Hf7AlC2N2 in Pmm2 (at 16 GPa) was studied in BEEF-vdW, where its DOS within ~0.4 eV of E_F equals 0.474 states/eV per atom. monoclinic RhAgP2O8 in C2/m (+1% isotropic strain within the (001) plane) was studied in r2SCAN (remark: doubtful), where its DOS within ~0.4 eV of E_F equals 0.432 states/eV per atom. Within N12, trigonal Hf5S3Se6Te in P3m1 is found to have a DOS within ~0.4 eV of E_F of 0.181 states/eV per atom. SnPt3Te8 in C2/m was studied in rev-vdW-DF2, where its DOS within ~0.4 eV of E_F equals 0.398 states/eV per atom.